| compound | space group | theory | remark | net magnetic moment μ [Bohr magnetons per atom] |
|---|---|---|---|---|
| Ga2SiN3 | Imm2 | r2SCAN | - | 0.00 |
| NiInGe | P4/nmm | r2SCAN | - | 0.00 |
| Mn2Zr3O8 | P4332 | r²SCAN+U | - | 0.00 |
| CuNiFeS4 | Imma | r²SCAN+rVV10 | - | 0.13 |
| Mn2Au3Sb3 | P31 | r²SCAN+rVV10 | - | 1.06 |
| ordered Cs2SbI0.5Br0.5Cl5 | P4/mmm | HSEsol | - | 0.00 |
| Li4Mn3V(PO4)4 | Pm | r²SCAN+U | the magnetic order is undecided | 0.07 |
| Dy2Mo3Si4 | P21/c | r2SCAN | 4f moments left out | 0.00 |
| ZnGaAlO4 | P4122 | r2SCAN | - | 0.00 |
| ordered Cs3Te0.5S0.5 | Imm2 | r²SCAN+rVV10 | - | 0.00 |
| TiGe3 | P-1 | r2SCAN | - | 0.00 |
| Fe2GaVO6 | Pna21 | r²SCAN+U | - | 0.00 |
| CrMn4C3 | Cmcm | r2SCAN | - | 1.34 |
| TiNbVIn | F-43m | r2SCAN | - | 0.25 |
| ScNi2Al2Si | P6/mmm | r2SCAN | - | 0.00 |
| Hf3V8Mn | P-4m2 | PBEsol | - | 0.00 |
| Ca4SnBi4 | P212121 | r2SCAN | - | 0.00 |
| SrCaSc2O5 | P21 | r2SCAN | - | 0.00 |
| Cs2RbK6P3 | Pmmn | LAK | - | 0.00 |
| ScCrF5 | Imma | r²SCAN+U | the magnetic order is undecided | 0.57 |
| ZnScNb2N5 | P-1 | r2SCAN | - | 0.00 |
| BeInAl2SiN5 | Cc | HSE06 | - | 0.00 |
| Yb3Mg2Si3 | Cmcm | r2SCAN | the magnetic order is undecided | 0.06 |
| LaSnSbO6 | Pna21 | r²SCAN+rVV10 | - | 0.00 |
| La4Zn5P | P21/m | r2SCAN | - | 0.00 |
| CsMn4NCl6 | Pm | r²SCAN+U+rVV10 | - | 0.00 |
| YWO4 | P2/c | r²SCAN+U | - | 0.00 |
| Pt3CTe | P21 | r²SCAN+rVV10 | - | 0.00 |
| HfMo2O5 | Pc | r2SCAN | the magnetic order is undecided | 0.02 |
| RbAgSnBi2 | Pnma | r2SCAN | - | 0.00 |
| Cs4SnGe8 | Pmn21 | r2SCAN | - | 0.00 |
| Au2SbO3 | Pnn2 | r²SCAN+rVV10 | - | 0.00 |